Computed values

Within DFT (r2SCAN), Pt3CeB in Pm-3m, cubic is found to have a total magnetic moment per atom of 0.1 μ_B/atom.

Within optB88-vdW, CaCoNiGe2 in I-4m2 is found to have a total magnetic moment per atom of 0.1 μ_B/atom.

Within PBEsol+SOC, Ni4Co in I4/m, tetragonal is found to have a total magnetic moment per atom of 0.8 μ_B/atom.

Within DFT (r2SCAN), MnSr2O3Cl in P4/nmm, tetragonal is found to have a total magnetic moment per atom of 0.6 μ_B/atom.

Within DFT (r2SCAN), the (001) facet of V2Se3 in P-1, triclinic (7.8 Å thick layer) (remark: not the ground state) is found to have a total magnetic moment per atom of 0.8 μ_B/atom.

NiIr4 in C2/m, monoclinic was studied in DFT (r2SCAN), where its total magnetic moment per atom equals 0.2 μ_B/atom.

Within HSE12, a thin (10-10)-oriented layer of Zn3NiZr2 (around 9 Å in thickness, indices relative to the ordered structure's axes, outermost Zn exchanged for Ag) is found to have a total magnetic moment per atom of 0.4 μ_B/atom.

The (110) surface of ScHfIrCo in F-43m (6.7 Å film) was studied in hybrid DFT (HSE06), where its total magnetic moment per atom equals 0.2 μ_B/atom.

Hf3TiAu4 in Fmm2 was studied in DFT (r2SCAN) (remark: doubtful: two programs disagree under PBEsol), where its total magnetic moment per atom equals 0.3 μ_B/atom.

AgV4Te8 in F-43m, cubic was studied in DFT (PBEsol), where its total magnetic moment per atom equals 0.5 μ_B/atom.

A thin (001)-oriented layer of Ni3GeSi2 (approximately 8 Å in thickness, {101}-oriented in the parent tetragonal frame, cobalt in place of the outermost nickel) was studied in DFT (PBEsol), where its total magnetic moment per atom equals 0.1 μ_B/atom.

Within DFT (r2SCAN), AlTiBr6 in R-3, rhombohedral is found to have a total magnetic moment per atom of 0.1 μ_B/atom.

The (11-20) surface of Mn4AuC2As in P-6m2 (5.9 Å film) was studied in hybrid DFT (HSE06), where its total magnetic moment per atom equals 1.7 μ_B/atom.

Cu3Ni2Pt in P3m1, trigonal was studied in DFT (r2SCAN), where its total magnetic moment per atom equals 0.2 μ_B/atom.

The (010) facet of nickel tungstate in P2/c, monoclinic (5.6 Å thick layer) was studied in hybrid DFT (HSE06) (remark: not the ground state), where its total magnetic moment per atom equals 0.3 μ_B/atom.

Within hybrid DFT (HSE06), the (100) facet of Mn2YbGe2 in I4/mmm, tetragonal (3.9 Å thick layer) is found to have a total magnetic moment per atom of 1.6 μ_B/atom.

The (0001) facet of Pd2PtFe9 in P-3m1, trigonal (6.4 Å thick layer) was studied in DFT (r2SCAN), where its total magnetic moment per atom equals 2.3 μ_B/atom.

Al3Fe6Zr2Hf in Immm, orthorhombic was studied in DFT (r2SCAN) (remark: doubtful: the cells may be in different spin or electronic states, so their differences needn't come from the stated change), where its total magnetic moment per atom equals 1.1 μ_B/atom.

The (001) surface of GdNbO4 in I41/a (11.0 Å film) was studied in DFT (PBEsol), where its total magnetic moment per atom equals 1.2 μ_B/atom.

Within DFT (r2SCAN), PdPtFeV in I-4m2, tetragonal (remark: doubtful) is found to have a total magnetic moment per atom of 0.3 μ_B/atom.

The (010) surface of CeY3S6 in P21/m (3.9 Å film) was studied in DFT (r2SCAN), where its total magnetic moment per atom equals 0.1 μ_B/atom.

Within HSEsol, the (100) facet of PdGdKO3 in C2/m, monoclinic (6.3 Å thick layer) is found to have a total magnetic moment per atom of 1.2 μ_B/atom.

The (11-20) facet of NiSrTeO6 in P312, trigonal (5.0 Å thick layer) was studied in HISS, where its total magnetic moment per atom equals 0.2 μ_B/atom.

A thin (100)-oriented layer of MoCs2OF5 (approx. thickness: 10 Å, orientation: {110} (parent cubic basis), substitution: Cl for outermost F) was studied in hybrid DFT (HSE06), where its total magnetic moment per atom equals 0.1 μ_B/atom.

RbMnSe2 in I-4m2 was studied in DFT (r2SCAN), where its total magnetic moment per atom equals 1.0 μ_B/atom.

Within vdW-DF-cx, RhNi3 in Pm-3m is found to have a total magnetic moment per atom of 0.6 μ_B/atom.

The (100) surface of Sc4Ru3Fe in I4/mmm (11.2 Å film) was studied in hybrid DFT (HSE06), where its total magnetic moment per atom equals 0.4 μ_B/atom.

The (001) facet of PuK2Cl6 in C2/m, monoclinic (12.0 Å thick layer) was studied in hybrid DFT (HSE06), where its total magnetic moment per atom equals 0.4 μ_B/atom.

Within hybrid DFT (HSE06), the (101) facet of Al5Pd4Co in P4/mmm, tetragonal (5.8 Å thick layer) is found to have a total magnetic moment per atom of 0.1 μ_B/atom.

Within DFT (LDA), the (100) surface of La3Mn2N5 in Immm (3.6 Å film) (remark: not the ground state) is found to have a total magnetic moment per atom of 0.8 μ_B/atom.

CoFe3Mn3 in R3m, rhombohedral was studied in optPBE-vdW (remark: not the ground state), where its total magnetic moment per atom equals 0.3 μ_B/atom.

The (100) facet of MnSrSi in P4/nmm, tetragonal (7.9 Å thick layer) was studied in DFT (LDA), where its total magnetic moment per atom equals 0.5 μ_B/atom.